First-principles data

With r²SCAN, we obtain for La8AgGa2 [C2/m] a Drude plasma frequency of 2.18 eV, an RMS Fermi velocity of 2.53 ×10⁵ m/s, a λ × ρ0 of 28.1 ×10⁻¹⁶ Ω m², a lowest plasma frequency ωp of 1.82 eV, a ħω_p (max) of 2.37 eV and a product of bulk resistivity and mean free path (ρ0λ) along the optimal axis of 24.6 ×10⁻¹⁶ Ω m².